DFT results

compound  symmetry  case  functional  result
GaY  Cmcm  uniaxially strained by +2% along [100], zero transverse strain  HSE12s  electronic density of states near the Fermi level (within about 0.2 eV) 0.672 states/eV per atom; Fermi velocity averaged over the Fermi surface 3.263 10⁵ m/s; energy difference ΔE with respect to the unstrained lattice 3.509 meV per atom; σ (uniaxial, tension positive) 2.284 GPa
CMoSi₂TaY₂  Cm  -  GGA-PBEsol  electronic density of states near the Fermi level (within about 0.2 eV) 0.420 states/eV per atom
MoS₃Sr  Pm3̄m  -  AM05  electronic density of states near the Fermi level (within about 0.2 eV) 0.506 states/eV per atom
PuS (plutonium monosulphide)  Pm3̄m  -  WC  electronic density of states near the Fermi level (within about 0.2 eV) 1.766 states/eV per atom; Fermi velocity averaged over the Fermi surface 1.078 10⁵ m/s; degree of spin polarisation around E_F 89.48 %; largest on-site spin moment 5.291 μB
TaU₂  I4/mmm  -  r²SCAN  electronic density of states near the Fermi level (within about 0.2 eV) 2.096 states/eV per atom; Fermi velocity averaged over the Fermi surface 2.285 10⁵ m/s
Cu₃S₄Zr  P4̄3m  constrained to the ZrAg₃S₄ lattice  LDA  electronic density of states near the Fermi level (within about 0.2 eV) 1.086 states/eV per atom
theta-Al₂Cu  -  (100)-plane biaxial strain: +2.4%, cell clamped out of plane  BEEF-vdW  electronic density of states near the Fermi level (within about 0.2 eV) 0.353 states/eV per atom
Pt₂Te₆V  P3̄m1  -  r²SCAN+D3(BJ)  electronic density of states near the Fermi level (within about 0.2 eV) 0.469 states/eV per atom; degree of spin polarisation around E_F 58.14 %; largest on-site spin moment 2.068 μB
α-ditantalum carbide  P3̄m1  -  rev-vdW-DF2  electronic density of states near the Fermi level (within about 0.2 eV) 0.247 states/eV per atom
CsCl-type cobalt monosilicide  -  -  WC  electronic density of states near the Fermi level (within about 0.2 eV) 0.893 states/eV per atom; Fermi velocity averaged over the Fermi surface 2.477 10⁵ m/s; degree of spin polarisation around E_F -57.57 %; largest on-site spin moment 0.516 μB
FeCoSn  P63/mmc  -  GGA-PBEsol  electronic density of states near the Fermi level (within about 0.2 eV) 1.213 states/eV per atom; degree of spin polarisation around E_F -59.16 %; largest on-site spin moment 2.509 μB
Hf2Ti2IrCu  P4/mmm  -3.6% biaxial strain in the (001) plane  LDA  electronic density of states near the Fermi level (within about 0.2 eV) 0.569 states/eV per atom; energy difference ΔE with respect to the unstrained lattice 30.36 meV per atom; avg. in-plane stress (+ = tension) -8.327 GPa